{"compound": "4H-Si", "method": "DFT-PBE", "harmonic mean of the directional hole effective masses [m₀]": 0.281, "observed": "Si (phase not stated): hole mass 0.56 m_e (4.2 K)"}